[r2SCAN] α-PbO2-type SnO2 [Pbcn], (110) surface, 11.0 Å film: surface energy γ = 1.50 J m⁻²
[PBEsol+D3] Mg₂CdSe₂Te [No. 36], (100) facet, slab thickness = 6.5 Å (remark: doubtful: it includes the strain energy of another functional's geometry): surface energy γ = 0.64 J m⁻²
[HISS] Pd₇SnP₂ [No. 69], (110) facet, slab thickness = 7.9 Å (remark: doubtful: it includes the strain energy of another functional's geometry): surface energy γ = 1.07 J m⁻²
[PBEsol] HfZrMoIr [No. 216], (110) facet, slab thickness = 6.9 Å: surface energy γ = 2.53 J m⁻²
[BEEF-vdW] Hf5NbRu6 [Immm], (001) surface, 13.6 Å film (remark: doubtful: it includes the strain energy of another functional's geometry): surface energy γ = 2.22 J m⁻²
[SG4] In5P2AsSb2 [Imm2], (100) surface, 4.4 Å film (remark: doubtful: it includes the strain energy of another functional's geometry): surface energy γ = 0.41 J m⁻²
[HSE06] WMnNi2 [I4/mmm], (100) surface, 7.1 Å film (remark: doubtful: it includes the strain energy of another functional's geometry): surface energy γ = 2.08 J m⁻²
[MS-PBEl] Ni3AuInBi [P3m1], (11-20) surface, 8.8 Å film (remark: doubtful: it includes the strain energy of another functional's geometry): surface energy γ = 0.75 J m⁻²
[HSEsol+SOC] HfW₃C₄ [No. 12], (010) facet, slab thickness = 7.8 Å (remark: doubtful: it includes the strain energy of another functional's geometry): surface energy γ = 3.28 J m⁻²
[HSE06] ZrTa2NbN4 [P-6m2], (11-20) surface, 7.5 Å film (remark: doubtful: it includes the strain energy of another functional's geometry): surface energy γ = 2.70 J m⁻²
[PBEsol] CsAu₂P [No. 63], (010) facet, slab thickness = 14.4 Å: surface energy γ = 0.16 J m⁻²
[HSE06] Ca₄AuAgN₂ [No. 38], (010) facet, slab thickness = 5.3 Å (remark: doubtful: it includes the strain energy of another functional's geometry): surface energy γ = 1.21 J m⁻²
[PBEsol] Y₄Ga₂O [No. 139], (100) facet, slab thickness = 9.0 Å (remark: doubtful: the cells may differ in a second way, such as a distortion that only some of them made, so their differences needn't come from the stated change): surface energy γ = 1.15 J m⁻²
[MS-B86bl] RhPd₅ [No. 123], (101) facet, slab thickness = 10.6 Å (remark: doubtful: it includes the strain energy of another functional's geometry): surface energy γ = 1.84 J m⁻²
[r2SCAN+rVV10] RuAl2 [Fddd], (010) surface, 10.0 Å film (remark: doubtful: it includes the strain energy of another functional's geometry): surface energy γ = 2.84 J m⁻²
[PET-OMat-S (machine-learned potential)] Ta₂NiGe [No. 11], (010) facet, slab thickness = 3.6 Å: surface energy γ = 2.08 J m⁻²
[PET-OMat-S (machine-learned potential)] YZr₂Zn [No. 99], (110) facet, slab thickness = 9.3 Å: surface energy γ = 1.06 J m⁻²
[LDA] HfVGe [P4/nmm], (001) surface, 21.6 Å film (remark: doubtful: it includes the strain energy of another functional's geometry): surface energy γ = 2.45 J m⁻²
[SOGGA] AgSn₄ [No. 125], (101) facet, slab thickness = 8.8 Å (remark: doubtful: it includes the strain energy of another functional's geometry): surface energy γ = 0.59 J m⁻²
[PBEsol] Y₂GeSb [No. 63], (001) facet, slab thickness = 4.1 Å: surface energy γ = 1.05 J m⁻²
[SevenNet-0 (machine-learned potential)] ThCr2Si2-type GdIr₂Si₂, (100) facet, slab thickness = 8.1 Å (remark: not the ground state): surface energy γ = 1.47 J m⁻²
[r2SCAN] SrAu2SiSe4 [I222], (010) surface, 7.7 Å film: surface energy γ = 0.37 J m⁻²
[r2SCAN+SOC] MgGaNO [Pca21], (100) surface, 14.0 Å film (remark: doubtful: it includes the strain energy of another functional's geometry): surface energy γ = 1.68 J m⁻²
[r2SCAN] Pd₈Au₂Te [No. 12], (110) facet, slab thickness = 11.6 Å: surface energy γ = 1.46 J m⁻²